First-principles data

formula; space group; method; remark; energy relative to the composition-weighted average of PdTe and PdS in their P63/mmc forms [meV per atom]
Pd3TeS2; R32; HSE06; doubtful: the cell and its end members may not have kept one structure; 39.03